formula  space group  case  method  result
Bi2In2OS5  No. 1  -1.5% biaxial strain in the (010) plane  r²SCAN  atomic volume 23.2 Å³ per atom
Zn2GeSiSb4  I-4  -  r²SCAN+D3(BJ)  theoretical direct band gap 0.596 eV